Computed values

DFT (PBEsol) predicts that the (110) surface of Na2HF (P4/mmm) (9.4 Å film) has an electron affinity (EA) of 0.69 eV. DFT (PBEsol) predicts that the (11-20) face of Sn2GeSeTe2 (P3m1) (film 6.5 angstroms in thickness) has an electron affinity (EA) of 4.25 eV. DFT (PBE) gives As substituting for Se (site 2 of 2) in a sheet of Al6Te2SSe3 (1 in 9) (remark: doubtful) an electron affinity (EA) of 5.01 eV. PBE0@PBE predicts that a 2D sheet of monoclinic GaTe (2L) has an electron affinity (EA) of 3.11 eV. r2SCAN meta-GGA gives a 2D sheet of PVC2 (remark: doubtful) an electron affinity (EA) of 6.12 eV. DFT (PBEsol) predicts that the (11-20) face of ordered Cd0.75Zn0.25Se (P3m1) (film 10.5 angstroms in thickness) has an electron affinity (EA) of 4.30 eV. DFT (PBE) gives a (11-20)-oriented slab of Cs2O (about 8 Å thick, with rubidium in place of the outermost cesium) an electron affinity (EA) of 1.45 eV. r2SCAN meta-GGA predicts that a (010)-oriented slab of CdAs (about 8 Å thick, with bismuth in place of the outermost arsenic) has an electron affinity (EA) of 3.71 eV.